{"compound": "La2AsN", "space_group": "#123", "system": "-1.2% [110] uniaxial strain", "method": "r2SCAN+D3(BJ)", "energy relative to the unstrained structure [meV atom⁻¹]": 2.028, "σ_uniaxial (tensile > 0) [GPa]": -2.231}
{"compound": "Sc5SeO4", "space_group": "#166", "method": "MACE-MPA-0 (machine-learned potential)", "volume per atom [Å3/atom]": 12.8}
{"compound": "stannite-type Cu2ZnSnSe4", "system": "+4.5% [110]/[001] shear strain", "experimental value": "unstrained Cu2ZnSnSe4 (I-4): band gap 1.0 eV (direct)", "method": "SG4", "calculated VBM–CBM gap [eV]": 0.00}
{"compound": "SrFe2Ga5", "space_group": "#71", "method": "HSE12s", "DOS within ~0.2 eV of EF [states/eV per atom]": 0.305, "spin polarization near the Fermi level [%]": -12.88, "max. atomic spin moment ms [Bohr magnetons]": 3.052}
{"compound": "IrNi3Ag4", "space_group": "#160", "method": "PET-OMat-S (machine-learned potential)", "B0 [GPa]": 145}
{"compound": "Fe3SnTe2", "space_group": "P63/mmc", "method": "rVV10", "magnetic moment [μ_B/atom]": 1.09}
{"compound": "MgHg3STe3", "space_group": "#38", "method": "vdW-DF-cx", "volume per atom [Å3/atom]": 31.5}
{"compound": "ordered BaMg0.75Zn0.25", "space_group": "#123", "system": "(001)-plane biaxial strain: -1.2%", "method": "LDA", "volume per atom [Å3/atom]": 35.0}
{"compound": "YWF6", "space_group": "#225", "method": "WC", "volume per atom [Å3/atom]": 18.4}
{"compound": "WV2O6", "space_group": "P42/mnm", "system": "-0.75% uniaxial strain along [100]", "method": "HSE06", "magnetic moment [μ_B/atom]": 0.44}
{"compound": "Ge4Si7C", "space_group": "#156", "system": "(0001)-plane biaxial strain: -1.5%", "method": "r²SCAN", "energy relative to the unstrained structure [meV atom⁻¹]": 6.041, "⟨σ∥⟩ (tension positive) [GPa]": -3.415}
{"compound": "In4B2P5Sb", "space_group": "#156", "system": "at the lattice parameters of Ga4B2P5Sb", "method": "M06-SX", "remark": "doubtful", "DOS within ~0.4 eV of EF [states/eV per atom]": 0.071}
{"compound": "Pd8CuAg", "space_group": "#83", "method": "HSE06", "remark": "doubtful: it includes the strain energy of another functional's geometry", "ΔHf [eV/atom]": -0.07}
{"compound": "double perovskite Sr2AlTaO6", "method": "SevenNet-0+D3(BJ) (machine-learned potential)", "volume per atom [Å3/atom]": 11.9}
{"compound": "alpha-Mg2C3", "method": "rSCAN", "volume per atom [Å3/atom]": 12.4}
{"compound": "BaAl4", "space_group": "#139", "method": "GGA-PBEsol", "volume per atom [Å3/atom]": 22.9}